DFT results

| Crystal | Symmetry | Case | Functional | Remark | Result |
|---|---|---|---|---|---|
| In4Ag2PdBa (10-10) | R-3m | 5.4 Å thick | BLYP | - | N(E) within ~0.2 eV of EF 0.467 states/eV per atom |
| Pd8SbTe2 | - | (100)-oriented film, roughly 7 angstroms thick, using the ordered phase's crystallographic axes, outermost tellurium atoms replaced by sulfur | HSE06 hybrid DFT | - | calculated band gap 0.0 eV |
| Pd3Cr | Fmmm | - | GGA-PBEsol | - | N(E) within ~0.4 eV of EF 1.123 states/eV per atom; largest on-site spin moment 2.939 μB |
| Sn6AsP2Se6 | C2/m | - | rev-vdW-DF2 | - | volume 25 A^3/atom |
| Pd5Ni2 | I4/mmm | (100) surface, 5.4 Å film | r2SCAN meta-GGA | doubtful: the cells may differ in a second way, such as a distortion that only some of them made, so their differences needn't come from the stated change | net spin moment 0.5 μ_B/atom |
| Cd2Cu4Si2Te3S5 | Pm | - | DFT-LDA | doubtful: it includes the strain energy of another functional's geometry | ΔE_mix vs. Pmn21 Cu2CdSiS4 and Pmn21 Cu2CdSiTe4 51.85 meV per atom |
| GaCuLaCa | - | (110)-oriented film, thickness ≈ 10 Å | HSE06 hybrid DFT | - | electron work function 3.0 eV |
| Ga5InTe4S2 | Cm | isolated sheet, 2 monolayers | HSE06+D3(BJ) | doubtful | valence band maximum below the vacuum level 5.7 eV |
| CoCr2B2 (101) | P4/mbm | 9.1 Å thick | GGA-PBEsol | doubtful | N(E) within ~0.2 eV of EF 0.961 states/eV per atom; spin polarization around the Fermi energy -17.32 %; largest on-site spin moment 1.956 μB |
| HfZr2S6 | R-3 | Ta substituting for Hf, 1 in 4 | r2SCAN+rVV10 | doubtful | substitutional energy 2.2 eV |
| GaNi4Pt4 | - | (100)-oriented film, roughly 8 angstroms thick, using the ordered phase's crystallographic axes, outermost nickel atoms replaced by gold | GGA-PBEsol | - | mean NN distance 2.567 Å; vertical height h between the lowest and highest atoms 7.089 Å; shortest interatomic distance between a substituted site and the remainder of the film 2.621 Å |
| Ag2TiHf | Cmm2 | - | r2SCAN meta-GGA | - | a-axis lattice constant 4.731 Å; lattice parameter b 4.740 Å; c 6.454 Å; D_calc 10.14 g/cm^3; mean NN distance 2.828 Å; avg. distance from Ti to its 14 NNs 3.057 Å |
| SiC | - | P_Si center in a sheet, 6.25% P doping | DFT-LDA | - | electron affinity 3.2 eV |
| TaTi3 (100) | Imm2 | 5.6 Å thick | rev-vdW-DF2 | - | N(E) within ~0.2 eV of EF 1.681 states/eV per atom |
| FeK2GeTe4 | I-42m | neutral V_Fe center, 32-atom simulation cell | DFT-LDA | doubtful: the moment doesn't fit the electron count, so bands are partly filled on this k-mesh | net spin magnetic moment per cell 13.66 μB; largest on-site spin moment 3.232 μB |
| AuLaBaTe3 | Cmcm | neutral Au_La center, pure-element reservoirs, 36-atom supercell | r2SCAN meta-GGA | - | formation energy E_f 6.6 eV |
| VBaKF6 | P3m1 | neutral Cu_i center, 27-atom simulation cell | DFT-LDA | - | calculated occupied-unoccupied gap 0.000 eV |
| HgMg3Te4 | Pmm2 | - | HSE06 hybrid DFT | - | volume 34 A^3/atom |
| AgCuGeS3 | P1 | - | BEEF-vdW | doubtful: it includes the strain energy of another functional's geometry | formation energy -0.3 eV per atom |
| Hf2MgC | P63/mmc | Cd_Mg center, 1 of 8 replaced | SOGGA | - | N(E) within ~0.4 eV of EF 0.628 states/eV per atom |
| Bi2Se2ClI | P3m1 | S_I center, 1 of 4 replaced | PBEsol+D3(BJ) | - | net spin magnetic moment per cell 0.939 μB; largest on-site spin moment 0.143 μB |
| Au2Ca2AsSb (11-20) | P3m1 | 4.5 Å thick | r2SCAN meta-GGA | - | electron affinity 3.0 eV |
| NbP2 | C2/m | - | HSE06 hybrid DFT | doubtful: it includes the strain energy of another functional's geometry | formation energy -0.8 eV per atom |
| Mg2SeTe | P4/mmm | (110) surface, 14.3 Å film | HSE06 hybrid DFT | - | specific surface energy 0.2 J/m² |